Simulation summary

* V<sub>5</sub>Mo<sub>4</sub>Rh [#123]: DFT-HSE06 calculated E<sub>g</sub> 0.00 eV